compound & symmetry & system & theory & Q_O (Bader, single atom at r = 1.7 Å from the defect centre) [e] & Q_O (Bader, single atom at r = 1.8 Å from the defect centre) [e] & Q_O (Bader, single atom at r = 2.4 Å from the defect centre) [e] & Q_O (Bader, single atom at r = 2.7 Å from the defect centre) [e] & Q_Hf (Bader, single atom at r = 2.7 Å from the defect centre) [e] & Q_O (Bader, single atom at r = 2.8 Å from the defect centre) [e] \\
\hline
monoclinic HfO2 & P21/c & Ba on Hf's site next to interstitial Cu, charge -1 & DFT-r2SCAN & -1.27 & -1.28 & -1.29 & -1.35 & 2.59 & -1.35 \\